Simulation summary

crystal & system & functional & remark & core-electron binding energy shift ΔCEBE of Ga 2p from the Ga mean in the defect-free film [eV] \\
\hline
a-In–Ga–Zn–O with cation ratio In:Ga:Zn = 3:2:1 & Ga atom (neighbours O at 1.81, 1.82, 1.84 and 1.91 Å; nearest metal In at 2.98 Å), defect-free, melt-quenched sample 8 & r²SCAN ΔSCF & not checked against measurements; a learned potential made the glass & 0.00 \\
amorphous Ga₂O₃ & Ga atom (neighbours O at 1.91, 1.91, 1.95, 1.96, 1.98 and 2.29 Å; nearest metal Ga at 2.88 Å; 2.48 Å from the defect) at interstitial H (charge +1; as a hydroxyl; nearest metals Ga at 2.4 Å, Ga at 2.5 Å, Ga at 2.5 Å, Ga at 2.6 Å and Ga at 3.0 Å) & r²SCAN ΔSCF & not checked against measurements; a learned potential made the glass; without the cell's charged background, about 0.2 eV higher per unit of positive charge & -0.21 \\
amorphous Ga-Zn oxide (Ga:Zn = 1:1) & Ga atom (neighbours O at 1.83, 1.83, 1.84 and 1.85 Å; nearest metal Ga at 3.02 Å), defect-free, quenched sample 5 & r²SCAN ΔSCF & not checked against measurements; a learned potential made the glass & -0.26 \\
amorphous Ga-Zn-O with Ga:Zn = 5:1 & Ga atom (neighbours O at 1.83, 1.88, 1.89 and 1.91 Å; nearest metal Ga at 3.00 Å; 2.52 Å from the defect) at an O vacancy (charge +2; the missing O was bonded to 3 Ga; nearest metals Ga at 2.2 Å, Ga at 2.5 Å, Ga at 2.6 Å, Ga at 3.1 Å and Zn at 3.1 Å) & HSE06 ΔSCF on r²SCAN geometries & not checked against measurements; a learned potential made the glass; without the cell's charged background, about 0.2 eV higher per unit of positive charge & 0.71 \\